{"compound": "SrC₂", "space_group": "C2/m", "method": "DD-r²SCANH", "calculated smallest direct gap [eV]": 5.340}
{"compound": "TiSi₃C₄", "space_group": "P4̄m2", "method": "GFN1-xTB (tight binding)", "calculated smallest direct gap [eV]": 0.917}
{"compound": "Al₂NP", "space_group": "R3m", "system": "biaxial ε∥ = -3.6%, (0001) plane", "method": "SCAN0", "calculated smallest direct gap [eV]": 0.672}
{"compound": "CuPt-ordered GaInP₂", "space_group": "R3m", "method": "HSE06", "calculated smallest direct gap [eV]": 1.535, "experiment": "band gap = 1.8 eV (spontaneously ordered sample, approximate value)"}
{"compound": "PtSrO₃", "space_group": "Cmcm", "method": "PBEsol", "calculated smallest direct gap [eV]": 0.998}
{"compound": "BaScLiSSe2", "space_group": "Cmcm", "system": "+2% biaxial strain in the (100) plane", "method": "HISS", "calculated smallest direct gap [eV]": 2.825, "energy relative to the unstrained cell [meV/atom]": 6.344, "mean in-plane stress, positive in tension [GPa]": 2.119}
{"compound": "Ir₂ZrHfAs₂", "space_group": "P4̄m2", "method": "PBEsol", "remark": "doubtful: the gap is so narrow that the bands may be crossed or inverted", "calculated smallest direct gap [eV]": 0.044}
{"compound": "Pb₄ZnS₂Te₃", "space_group": "R3m", "method": "HSE06", "calculated smallest direct gap [eV]": 1.317}